First-principles data

formula	symmetry	method	remark	result
tetragonal CeTiGe2	#141	r²SCAN	the magnetic order is undecided	highest magnetic moment on any atom 0.91 μB; saturation magnetization 0.01 T; spin polarization ratio at the Fermi energy (absolute value) 42 %
monoclinic ReCoCu2AuGe	#8	r²SCAN	-	highest magnetic moment on any atom 1.65 μB
hexagonal AuNbSe4	#194	r2SCAN+rVV10	-	highest magnetic moment on any atom 0.24 μB; saturation magnetization 0.00 T; spin polarization ratio at the Fermi energy (absolute value) 0.00 %
Zr3B2	P4/mbm	r²SCAN	-	highest magnetic moment on any atom 0.43 μB; saturation magnetization 0.00 T; spin polarization ratio at the Fermi energy (absolute value) 0.00 %; energy gain of the FM state over the most stable alternative spin configuration -7 meV per magnetic atom
TlMg2OsO6	R-3	HSE	-	highest magnetic moment on any atom 1.38 μB; saturation magnetization 0.00 T; energy gain of the FM state over the most stable alternative spin configuration -42 meV per magnetic atom
Sc2VTe5	C2/m	HSE06+D3	-	highest magnetic moment on any atom 2.52 μB; saturation magnetization 0.00 T
orthorhombic Cr2ZrGeTe6	#43	r2SCAN+rVV10	-	highest magnetic moment on any atom 3.19 μB; saturation magnetization 0.25 T; energy gain of the FM state over the most stable alternative spin configuration 24 meV per magnetic atom
monoclinic CaCr6Sn	#11	r²SCAN	-	highest magnetic moment on any atom 3.07 μB; saturation magnetization 0.00 T; spin polarization ratio at the Fermi energy (absolute value) 0.00 %
BaCoInO4	C2/c	r2SCAN+U	-	highest magnetic moment on any atom 2.79 μB; saturation magnetization 0.00 T; energy gain of the FM state over the most stable alternative spin configuration -45.8 meV per magnetic atom
Ca3CrO4	Pmmm	r²SCAN	-	highest magnetic moment on any atom 2.51 μB; saturation magnetization 0.00 T; energy gain of the FM state over the most stable alternative spin configuration -351 meV per magnetic atom
monoclinic Rh2WO7	#14	r2SCAN+rVV10	the magnetic order is undecided	highest magnetic moment on any atom 0.44 μB; saturation magnetization 0.21 T; spin polarization ratio at the Fermi energy (absolute value) 4 %; energy gain of the FM state over the most stable alternative spin configuration 1 meV per magnetic atom
orthorhombic MnFe3In4O12	#51	r2SCAN+U+rVV10	-	highest magnetic moment on any atom 3.85 μB; saturation magnetization 0.00 T; energy gain of the FM state over the most stable alternative spin configuration -185 meV per magnetic atom
monoclinic Cu3IrO5	#4	r²SCAN	-	highest magnetic moment on any atom 0.57 μB; saturation magnetization 0.00 T; spin polarization ratio at the Fermi energy (absolute value) 0.00 %; energy gain of the FM state over the most stable alternative spin configuration -65 meV per magnetic atom
Zr12Ti3MnRu8O4	R-3m	r²SCAN	-	highest magnetic moment on any atom 3.38 μB; saturation magnetization 0.00 T; spin polarization ratio at the Fermi energy (absolute value) 0.00 %; energy gain of the FM state over the most stable alternative spin configuration -9 meV per magnetic atom
Fe2PdSn	P3m1	r²SCAN	the magnetic order is undecided	highest magnetic moment on any atom 3.08 μB; saturation magnetization 1.02 T; spin polarization ratio at the Fermi energy (absolute value) 38 %; energy gain of the FM state over the most stable alternative spin configuration 1 meV per magnetic atom
ScZr4Ti3Fe16	P-43m	GGA-PBEsol	-	highest magnetic moment on any atom 1.70 μB; saturation magnetization 0.82 T; spin polarization ratio at the Fermi energy (absolute value) 4 %; energy gain of the FM state over the most stable alternative spin configuration 79 meV per magnetic atom
monoclinic InRhVO6	#4	r²SCAN	the magnetic order is undecided	highest magnetic moment on any atom 0.47 μB; saturation magnetization 0.11 T; energy gain of the FM state over the most stable alternative spin configuration 0.0 meV per magnetic atom
monoclinic CmPS3	#11	HSE06+D3	the magnetic order is undecided	highest magnetic moment on any atom 6.77 μB; saturation magnetization 0.85 T; energy gain of the FM state over the most stable alternative spin configuration 0.0 meV per magnetic atom
rhombohedral Mn3Ir13	#166	r²SCAN	-	highest magnetic moment on any atom 3.52 μB; saturation magnetization 0.00 T; spin polarization ratio at the Fermi energy (absolute value) 0.00 %; energy gain of the FM state over the most stable alternative spin configuration -187 meV per magnetic atom
monoclinic MnFeO3	#9	r2SCAN+U	-	highest magnetic moment on any atom 3.87 μB; saturation magnetization 0.00 T; energy gain of the FM state over the most stable alternative spin configuration -136 meV per magnetic atom
rhombohedral CaFe4V2O12	#160	r2SCAN+U	-	highest magnetic moment on any atom 3.83 μB; saturation magnetization 0.00 T; energy gain of the FM state over the most stable alternative spin configuration -202 meV per magnetic atom
orthorhombic Co2GaF7	#20	r2SCAN+U	-	highest magnetic moment on any atom 2.63 μB
hexagonal Co5Ni	#189	r²SCAN	-	highest magnetic moment on any atom 1.91 μB; saturation magnetization 1.74 T; spin polarization ratio at the Fermi energy (absolute value) 69 %; energy gain of the FM state over the most stable alternative spin configuration 145 meV per magnetic atom
CsCu4MgCoF18	Pmmm	r2SCAN+U	-	highest magnetic moment on any atom 3.12 μB; saturation magnetization 0.00 T; energy gain of the FM state over the most stable alternative spin configuration -211.7 meV per magnetic atom